Calculated properties

InNb6S8 [P-6] / DFT (r2SCAN) / volume per atom: 18.4 Å3/atom